Computed values

a bilayer of GaSe-type Ga2SSe (S-Ga-Ga-Se from the bottom) on HfS2 in AbC AccA stacking (sites lettered from the bottom, anions in capitals, strained to a common lattice) was studied in optB86b-vdW (remark: not checked against measurements), where its valence band maximum with respect to the top-surface vacuum level equals -5.988 eV and its CBM energy referenced to the top-surface vacuum level equals -5.012 eV.
a bilayer of WSiGeN4 (N-Si-N-W-N-Ge-N from the bottom) on MoSi2N4 in AbBcBbA CbBaBbC stacking (sites lettered from the bottom, anions in capitals, strained to a common lattice) was studied in optB86b-vdW (remark: not checked against measurements), where its valence band maximum with respect to the top-surface vacuum level equals -5.802 eV and its CBM energy referenced to the top-surface vacuum level equals -4.449 eV.